Compound & Symmetry & System & Functional & Remark & Result \\
\hline
ZrSiO4 & I41/amd & vacancy of O next to interstitial H, charge -2, spin 1/2, about C1 symmetry, nucleus: Zr with 1 H at 1.87 Å and 6 O at 2.23 to 2.66 Å, with the most spin & HSE06 & - & spin density integrated over the atom's Voronoi cell 0.405 electrons; PAW-sphere s spin population of the atom 0.029 electrons; PAW-sphere p spin population of the atom 0.001 electrons; atomic d spin population ρ_d (PAW sphere) 0.286 electrons; atomic f spin population ρ_f (PAW sphere) 0.001 electrons \\
Zn_Si at the CoSi2(111)/β-Si3N4(0001) coincidence interface (Si-terminated CoSi2) & - & solute coverage 1 atom per 0.49 nm², 4:1 coincidence cell, 0° rotation, Si3N4 strained -1.2% and -1.2% & PBEsol & not checked against measurements; an idealized interface, with no sites tried inside the Si3N4; depends on the coverage, as the cell is narrow & energy change on moving the solute from a substitutional site in bulk CoSi2 to the most stable segregation site -0.27 eV \\
amorphous Ga-Zn-O with Ga:Zn = 2:1 & - & O atom (bonded to 2 Ga and 1 Zn; 3.89 Å from the defect) at interstitial H (charge -1; as a hydroxyl; nearest metals Ga at 2.5 Å, Ga at 2.7 Å, Ga at 3.1 Å, Ga at 3.3 Å and Ga at 3.3 Å) & r2SCAN & not checked against measurements; a learned potential made the glass; metals trap two of the electrons; includes a lasting rearrangement of the glass; without the cell's charged background, about 0.2 eV higher per unit of positive charge; with the core hole its sign may differ & O 1s binding energy shift without final-state effects, relative to the O average in the defect-free film -0.35 eV; defect-induced initial-state shift in the O 1s binding energy of the same atom -0.03 eV \\
amorphous InGaZnO_x (In/Ga/Zn molar ratio 1/3/6) & - & Zn atom (bonded to 4 O; 3.93 Å from the defect) at interstitial H (charge -1; as H on metal; nearest metals Zn at 1.6 Å, Zn at 1.7 Å, Zn at 2.8 Å, Zn at 2.8 Å and Ga at 2.9 Å) & HSE06 on r2SCAN geometries & such values missed their lab check; a learned potential made the glass; usually not the lowest form at this charge; includes a lasting rearrangement of the glass & ⁶⁷Zn NMR quadrupolar coupling parameter C_Q 23.7 MHz \\
amorphous In-Ga oxide (In:Ga = 1:5) & - & O atom (bonded to 3 Ga; 2.98 Å from the defect) at an O vacancy (charge +2; the missing O was bonded to 2 Ga; nearest metals Ga at 2.7 Å, Ga at 2.7 Å, Ga at 2.9 Å, Ga at 2.9 Å and Ga at 3.4 Å) & r2SCAN & not checked against measurements; a learned potential made the glass; includes a lasting rearrangement of the glass; without the cell's charged background, about 0.2 eV higher per unit of positive charge; with the core hole its sign may differ & O 1s binding energy shift without final-state effects, relative to the O average in the defect-free film -0.11 eV; defect-induced initial-state shift in the O 1s binding energy of the same atom -0.41 eV \\
adsorbate-free monoclinic HfO2(-111) & - & one impact of a neutral 50 eV Xe atom, normally incident, aimed 0.80 Å from O at depth 1.2 Å and 1.59 Å from Hf at depth 1.2 Å, substrate temperature 0 K, depths relative to the highest substrate atom, negative above it & r2SCAN molecular dynamics & one trajectory, not a mean & rise in potential energy 45.7 fs into the simulation 19.58 eV; rise in potential energy 51.6 fs into the simulation 18.68 eV; rise in potential energy 126.6 fs into the simulation 30.65 eV; rise in potential energy 252.4 fs into the simulation 28.91 eV; rise in potential energy 404.6 fs into the simulation 18.80 eV; rise in potential energy 494.6 fs into the simulation 16.10 eV \\
rhombohedral GaInO4Zn & R3m & potassium at the zinc position & DD-RSH-CAM & - & distance of the K atom from the lattice site, charge +1 0.12 Å \\
WC & P-6m2, #187 & P interstitial migration, ground state P_C with the C atom pushed out, fast direction lying in (001), p(PH3) = p(H2) = 1 bar, infinite dilution, compound formation suppressed & r2SCAN + harmonic transition-state theory & not checked against measurements; the small cell strains the interstitial, raising its energy; the small cell strains the saddle, raising its energy; the barrier within one plane is at rougher settings; one saddle of the network is mostly a move of host atoms, with an assumed prefactor; one hop wasn't confirmed by a DFT saddle, so a barrier may be higher & base-10 logarithm of the permeability in atoms per meter per second at 100 °C -88.8; base-10 logarithm of the permeability in atoms per meter per second at 400 °C -39.1; base-10 logarithm of the permeability in atoms per meter per second at 800 °C -16.0 \\
amorphous InGaZnO_x (In/Ga/Zn molar ratio 5/1/6) & - & O atom (bonded to 2 In and 2 Ga; 3.62 Å from the defect) at an O vacancy holding one H (charge +1; as H on metal; the missing O was bonded to 3 In; nearest metals In at 2.1 Å, In at 2.3 Å, In at 2.5 Å, Zn at 3.4 Å and In at 3.5 Å) & HSE06 on r2SCAN geometries & such values missed their lab check; a learned potential made the glass & C_Q(¹⁷O) 3.07 MHz \\
ZnSe (F-43m) with P replacing 3.12% of the Se atoms (6.9×10²⁰ cm⁻³) & - & periodic dopants in charge state q = 0, undoped lattice parameters from r2SCAN, w/o SOC & HSE06 on r2SCAN geometries & this method missed its lab check & computed host band gap change from the same number of free holes alone (jellium countercharge, no dopant atoms) -0.003 eV; blue shift of the absorption edge of the undoped host at the same hole concentration in jellium 0.280 eV; optical mass m_opt with the acceptors replaced by host atoms and jellium at the same hole count 0.668 m₀; unscreened intraband plasma energy ħω_p of the undoped host cell charged with an equal number of holes in jellium 1.19 eV \\
layered hexagonal (held flat) AlN with Li on 2.08% of the cation sites and Ti on 4.17% of the cation sites & - & stress-free, one quasi-random Al45Ti2LiN48 cell & r2SCAN+rVV10 & - & effective coordination number of nitrogen 4.7; average first-shell bond length of N 1.948 Å \\
bare Ir(111) & - & band of the rock of CH3 bonded to Ir (2 modes per cell) at the reacting site before the step Me* → CH2* + H* (earlier: Me is adsorbed alone), 1.0 nm² cell & rev-vdW-DF2 & not checked against measurements & IR intensity per cell with the field normal to the surface 0.0 km/mol \\